First-principles data

When PdPtGe2 [P-3m1] is calculated with r2SCAN, the volume-normalised absorption cross-section of a small spherical particle in water over 400–700 nm is 19 μm²/μm³ and the volume-normalised absorption cross-section of a small spherical particle in water over 700–1350 nm is 6.1 μm²/μm³.
When WPd8 intermetallic [I4/mmm, tetragonal] is calculated with r2SCAN, the volume-normalised absorption cross-section of a small spherical particle in water over 400–700 nm is 8.8 μm²/μm³ and the volume-normalised absorption cross-section of a small spherical particle in water over 700–1350 nm is 2.7 μm²/μm³.